According to rev-vdW-DF2, hexagonal CrSbI (P6̄m2) (on the lattice of WSbI) has a total magnetic moment per atom of 0.79 μB per atom.
At the PBE+D3(BJ) level, monoclinic VPtSSe₃ (Pm) shows a total magnetic moment per atom of 0.16 μB per atom.
According to rev-vdW-DF2, rhombohedral PbGeMo₂Te₆ (R3) has a total magnetic moment per atom of 0.41 μB per atom.
At the MS2 level, Ca2CrO2Cl2 (I4/mmm) (remark: not the ground state) shows a total magnetic moment per atom of 0.57 μB per atom.